Calculated properties

formula, method, remark, heat of reaction ΔH at 298 K [kJ mol⁻¹]
gas-phase reaction Zr(OH)2F2 + H2O → Zr(OH)3F + HF, PBE0-D3(BJ)//ωB97X-D3(BJ), the same calculation in ωB97M-V missed its lab check on transition metals' reaction enthalpies, 51.8